4H(b)-TaSe2, I_Se (site 1 of 2), sublattice concentration 1/24
functional: PBE+D3(BJ)
substitution energy: 0.45 eV

Mo3Al3SiGe2 (C2)
functional: LAK
remark: doubtful: it includes the strain energy of another functional's geometry
formation energy: -0.28 eV/atom